Calculated properties

Crystal & Symmetry & Method & Result & experiment \\
\hline
Bi2Ge3Te6 & R3m & optB86b-vdW & crystallographic density D_x 6.93 g/cc; energy above the lowest-energy combination of other phases 31 meV per atom; electronic density of states at the Fermi level N(E_F) 0.13 per eV per atom & density = 7.15 g/cm³ (directly measured density) \\
KTlBiF6 & Pmmm & r2SCAN meta-GGA & crystallographic density D_x 6.38 g/cc; energy above the lowest-energy combination of other phases 42 meV per atom; energy of cohesion 3.66 eV/atom & - \\
BaTi2Te4 & #10 & optB88-vdW & crystallographic density D_x 5.38 g/cc; energy above the lowest-energy combination of other phases 124 meV per atom; electronic density of states at the Fermi level N(E_F) 0.49 per eV per atom & - \\
LaMg2MnGaP4 & #11 & r2SCAN+rVV10 & crystallographic density D_x 4.07 g/cc; energy above the lowest-energy combination of other phases 94 meV per atom; energy of cohesion 4.01 eV/atom & - \\
PtInS4 & #12 & r2SCAN+rVV10 & crystallographic density D_x 5.74 g/cc; energy above the lowest-energy combination of other phases 93 meV per atom; energy of cohesion 3.96 eV/atom & - \\
Ag3GaI4 & Cmcm & r2SCAN+rVV10 & crystallographic density D_x 5.85 g/cc; energy above the lowest-energy combination of other phases 65 meV per atom; energy of cohesion 2.59 eV/atom & - \\
Ba2NiZn2P3 & P63/mmc & r2SCAN meta-GGA & crystallographic density D_x 5.24 g/cc; energy above the lowest-energy combination of other phases 97 meV per atom; energy of cohesion 3.54 eV/atom; electronic density of states at the Fermi level N(E_F) 0.32 per eV per atom & - \\
Mn4NiIr2Ga & I-4m2 & r2SCAN meta-GGA & crystallographic density D_x 11.35 g/cc; energy above the lowest-energy combination of other phases 27 meV per atom; energy of cohesion 4.72 eV/atom; electronic density of states at the Fermi level N(E_F) 0.42 per eV per atom & - \\
ZnNi3S4 & #29 & r2SCAN+rVV10 & crystallographic density D_x 4.84 g/cc; energy above the lowest-energy combination of other phases 68 meV per atom; energy of cohesion 4.14 eV/atom; electronic density of states at the Fermi level N(E_F) 0.28 per eV per atom & - \\
ZnAl2S4 & #1 & r2SCAN meta-GGA & crystallographic density D_x 2.46 g/cc; energy above the lowest-energy combination of other phases 124 meV per atom; energy of cohesion 4.00 eV/atom & ZnAl2S4 (wurtzite, P63mc): density = 2.65 g/cm³ \\
GaB & #2 & r2SCAN meta-GGA & crystallographic density D_x 4.98 g/cc; energy above the lowest-energy combination of other phases 83 meV per atom; energy of cohesion 4.43 eV/atom; electronic density of states at the Fermi level N(E_F) 0.16 per eV per atom & - \\
ordered AuGa1.5Al0.5 & #20 & r2SCAN meta-GGA & crystallographic density D_x 9.73 g/cc; energy above the lowest-energy combination of other phases 43 meV per atom; energy of cohesion 3.39 eV/atom; electronic density of states at the Fermi level N(E_F) 0.28 per eV per atom & - \\